Computed values

[r2SCAN meta-GGA] tetragonal CaMgAg₅ in I4̄m2, (100) surface, 3.5 Å film: calculated band gap = 0.00 eV
[PET-MAD-S 1.6 (machine-learned potential)] monoclinic InGa₄P₄As in Cm: elastic Debye temperature = 368.6 K